DFT results

compound  symmetry  system  method  remark  result
hydroxylated α-cristobalite SiO₂(101) (single silanols, 4.9 OH/nm²)  -  band of the O-H stretch of hydrogen-bonded OH bonded to Si (the higher in wavenumber of 2 such; one mode per cell) at the reacting site before the step O-Mo(NMe2)3* → O-MoH(NMe2)2* + MeN=CH2 (earlier: Mo(NMe2)4 binds at O-H and loses NMe2 as HNMe2), 1.6 nm² cell  r2SCAN+rVV10  not checked against measurements  infrared intensity per cell for polarization perpendicular to the surface 14 km/mol
α-aluminum(III) oxide  -  Ni_Al defect, charge -2, spin 1/2, about C1 symmetry, nucleus: Al with 6 O at 1.81 to 2.07 Å, 2.76 Å from the atom with the most spin  r2SCAN on HSE06 geometries  -  atomic spin population (Voronoi partitioning) 0.000 electrons
amorphous Ga-Zn oxide (Ga:Zn = 1:5)  -  O atom (neighbours Ga at 1.88 Å (which has 4 O), Zn at 1.96 Å (4 O), Zn at 2.09 Å (4 O), Zn at 2.18 Å (4 O); 2.66 Å from the defect) at an O vacancy (charge +2; the missing O was bonded to 1 Ga and 2 Zn; nearest metals Zn at 2.3 Å, Zn at 2.6 Å, Zn at 2.7 Å, Zn at 2.7 Å and Ga at 3.1 Å)  r2SCAN with half a core hole  such values missed their lab check; a learned potential made the glass; includes a lasting rearrangement of the glass  O K-edge NEXAFS onset shift referenced to the same atom without the defect -0.22 eV; O K-edge XAS spectral centroid relative to that of the same atom in the absence of the defect 0.14 eV
otherwise clean Ge(001)-2×1  -  reaction AsH2* → AsH* + H* (decomposition of an adsorbed fragment; the group's H moves to a surface Ge atom that is bonded to its site, and its As atom bonds to a surface Ge atom that is bonded to its site) at neighbouring atoms of two dimers in one row (Ge-AsH2 and Ge-H), 2.56 nm² cell  HSE06-D3(BJ)//r2SCAN+rVV10  not checked against measurements  energy of reaction -0.20 eV; ΔE_rxn, product at the best site found -0.65 eV
formation of [Mo(H₃SiO₄)(OH)₃(H₂O)] from [Mo(OH)₄(H₂O)₂] and H₄SiO₄ in aqueous solution with release of 2 H₂O  -  ligand, in any protonation state: silicate  LC-ωPBE-D3(BJ)/SMD//B3LYP-D4 with no outer waters  not checked against measurements, and ωB97M-V/SMD's mean absolute error on binding constants is 9.3 log units  base-10 logarithm of the equilibrium constant at 25 °C 4.8
the transition state of the gas-phase protolysis Pt(CH2CHCH2)2 + HI → Pt(CH2CHCH2)I + CH3CHCH2  -  singlet path, step 1 of 2  ωB97X-D3(BJ)  -  d(Pt–C) for the bond broken by the reaction 2.15 Å; Pt-C Mayer bond order (bond broken by the reaction) 1.63; d(H–I) for the bond broken by the reaction 1.97 Å; H-I Mayer bond order (bond broken by the reaction) 0.45; r(Pt–I) for the bond made in the reaction 2.79 Å; platinum-iodine bond order from Mayer analysis for the bond that the reaction forms 0.47
wurtzite ZnO  P63mc  Ag on Zn's site next to N on O's site, charge -1, spin 1/2, about C3v symmetry  HSE06  -  integrated spin density summed over all Ag sites 0.24 electrons; integrated spin density summed over all N sites 0.58 electrons; integrated spin density summed over all O sites 0.14 electrons; integrated spin density summed over all Zn sites 0.04 electrons
wurtzite AlN  P63mc  Li on Al's site next to Ti on Al's site, charge -1, atom: Ti with 4 N at 1.83 to 1.99 Å, part of the defect  r2SCAN ΔSCF  such values missed their lab check, which had only other elements  ΔE_B(Ti 2p) relative to Ti_Al (q = +1) -1.23 eV; initial-state component of the Ti 2p XPS chemical shift, referenced to titanium substituting for aluminum in the +1 charge state -1.24 eV; core-hole screening contribution to the Ti 2p binding-energy shift with respect to substitutional Ti_Al with charge +1 0.01 eV
(V_O + H) near the interface of polar-oriented GaN with overlying SiO₂  -  1.2 Å into the amorphous SiO2 from interface 1, the Ga face, (0001), of GaN against SiO2  HISS  one site in one model; the passivant doesn't stay bonded at the defect; includes a wider rearrangement of the stack; not checked against measurements  E_pass (vs. H₂ molecules, E_F at GaN midgap, exothermic if negative) -0.27 eV
elementary step Al(CH₃CH(CH₂)CH₃)Cl* → Al(CH₃CH(CH₂)CH₃)* + Cl* on Al-terminated D0_23 ZrAl₃(110)  -  -  rev-vdW-DF2  -  length of the breaking Al-Cl bond in the transition state 3.19 Å; abs(ν_imag) at the TS, rigid slab 42 1/cm; net Bader charge of the adsorbate at the transition state -0.82 e; change in forward activation energy on including zero-point energy 0.00 eV
loss of the ethylcyclopentadienyl ligand from adsorbed Al(N(CH3)2)2(EtCp), giving Al(N(CH3)2)2* and EtCp*, on Al-terminated Ni2Al3(10-11)  -  -  optB88-vdW//rev-vdW-DF2  the same calculation in rev-vdW-DF2 missed its lab check; an adsorbate's ring lies on the surface, and has nearly left its metal  barrier height from the adsorbed reactant to the transition state 0.58 eV
(0001)-oriented wurtzite Al₀.₆₇Sc₀.₃₃N between short-circuited titanium-terminated TiN(111) electrodes  -  8 cation planes thick, ordered alloy with zigzag chains of the rarer cation, rock-salt TiN strained to fit the film, abrupt single-domain model, with Nb in place of the metal of the electrode's first plane at its top interface, polarized toward the top interface  r2SCAN+rVV10  not checked against measurements; the electrode is strained by up to 5.6%  modification-induced shift of the top electron barrier height relative to the unmodified interface -0.15 eV
In-Ga-Zn oxide (amorphous, 2:1:1 metal atomic ratio)  -  O atom (neighbours Ga at 1.82 Å (which has 4 O), Zn at 1.92 Å (4 O), In at 2.06 Å (5 O)), defect-free, quenched sample 7, 1 eV broadening, energy scale calibrated to ZnO's measured peak  r2SCAN with half a core hole  not checked against measurements; a learned potential made the glass  O K-edge XAS peak cross-section (1st of 4 peaks) 1.04 Mb; maximum cross-section σ_max of O K-edge absorption peak 2 of 4 1.40 Mb; maximum cross-section of the 3rd of 4 peaks in the O K-edge absorption spectrum 0.75 Mb; cross section at the 4th of 4 maxima in the O K-edge XANES 0.44 Mb
regular Si-Si bond with added H and F near the interface of SiO2 on Si(001) (model 3)  -  1.6 Å into the Si from interface 1  HSE06  one site in one model; one charge is only metastable; the defect moves or rebonds away from this site; its depth differs with its charge; this method missed its lab check  thermodynamic charge-state transition energy (+1/0) from the top of the silicon valence band -0.34 eV
vacant O site near the boundary between non-crystalline HfO₂ and non-crystalline In₃GaZn₂O₈  -  2.0 Å into the amorphous In3GaZn2O8 from interface 2, total charge 0, reaction: the O vacancy + H2 → 2 H on its cations  r2SCAN  one path at one site in one model; only one step of a longer route, starting from an intermediate; only H's modes are counted; not checked against measurements  zero-point vibrational energy (ZPVE) correction to the forward barrier height, with H -0.084 eV; ΔZPE of the forward barrier for D -0.059 eV; ZPE correction to the reverse activation energy (H) -0.084 eV; zero-point energy correction to the reverse barrier for deuterium -0.059 eV
(2×1)-O on Mo(110), 0.5 ML, threefold hollow adsorption  -  band of the antisymmetric Mo-N stretch of NH2 bonded to two Mo (one mode per cell) at the reacting site after the step NH3 → NH2* + H* (NH3 dissociates at a bond to H), 1.1 nm² cell  PBEsol  not checked against measurements; the product may have lower forms  infrared intensity per cell for polarization perpendicular to the surface 0.0 km/mol